{"compound": "Cu2GeTe3", "space_group": "Imm2, No. 44", "method": "LDA", "density of states within about 0.4 eV of the Fermi energy [states/eV per atom]": 0.269}
{"compound": "La2Pd2SiAs", "space_group": "P-6m2", "method": "vdW-DF-cx", "density of states within about 0.2 eV of the Fermi energy [states/eV per atom]": 0.524}